Calculated properties

Ca2AlGaN2 in Ima2; r²SCAN; energy relative to the P4mm order 5.525 meV/atom
Cs2Ca2PAs in P21/m; MACE-MPA-0 (machine-learned potential); energy relative to the P4mm order 0.103 meV/atom
K2Mg2SbBi in P21/m; r²SCAN; energy relative to the P4mm order -0.323 meV/atom
MnCo2Al2Ga2 in F222; LDA (VWN) (remark: doubtful: it includes the strain energy of another functional's geometry); energy relative to the P4mm order -2.545 meV/atom